Calculated properties

YScAgIn (space group F-43m) by r2SCAN => unscreened plasma energy of free electrons 2.90 eV, lowest plasmon 11.87 eV, plasmonic quality −ε1/ε2 at 633 nm 0.03, sunlight absorbed by an opaque piece 49 %, daylight through a 10 nm film 36 %, mean interband ε2 from 800 to 2500 nm 30
EuNi5 (space group P6/mmm) by r2SCAN => unscreened plasma energy of free electrons 4.09 eV, least unscreened plasma energy over polarisations 3.87 eV, plasmonic quality −ε1/ε2 at 633 nm 0.29, sunlight absorbed by an opaque piece 36 %, daylight through a 10 nm film 22 %, mean interband ε2 from 800 to 2500 nm 38
Pd2RhTe6 (space group C2/m) by r2SCAN+rVV10 => unscreened plasma energy of free electrons 2.79 eV, least unscreened plasma energy over polarisations 1.72 eV, lowest plasmon 17.61 eV, plasmonic quality −ε1/ε2 at 633 nm 0.03, sunlight absorbed by an opaque piece 45 %, daylight through a 10 nm film 24 %
Y8CP3S3 (space group R-3m) by r2SCAN => unscreened plasma energy of free electrons 3.30 eV, lowest plasmon 16.63 eV, sunlight absorbed by an opaque piece 61 %, daylight through a 10 nm film 65 %, width of hyperbolic range 0.00 eV, mean interband ε2 from 800 to 2500 nm 10
CoPtGa2 (space group P4/mmm) by r2SCAN => unscreened plasma energy of free electrons 6.14 eV, least unscreened plasma energy over polarisations 5.49 eV, lowest plasmon 19.47 eV, sunlight absorbed by an opaque piece 43 %, daylight through a 10 nm film 33 %, width of hyperbolic range 0.00 eV
Ni2PtZn2 (space group C2/m) by r2SCAN => unscreened plasma energy of free electrons 4.90 eV, least unscreened plasma energy over polarisations 4.70 eV, lowest plasmon 15.63 eV, plasmonic quality −ε1/ε2 at 633 nm 0.37, sunlight absorbed by an opaque piece 36 %, daylight through a 10 nm film 26 %
Ba2RhCuN (space group P4/mmm) by r2SCAN+rVV10 => unscreened plasma energy of free electrons 4.10 eV, least unscreened plasma energy over polarisations 3.05 eV, lowest plasmon 7.47 eV, interband onset 0.49 eV, sunlight absorbed by an opaque piece 52 %, daylight through a 10 nm film 36 %
TaRuGa (space group P-62m) by r2SCAN => unscreened plasma energy of free electrons 2.03 eV, least unscreened plasma energy over polarisations 1.75 eV, lowest plasmon 21.65 eV, sunlight absorbed by an opaque piece 46 %, daylight through a 10 nm film 11 %, width of hyperbolic range 0.00 eV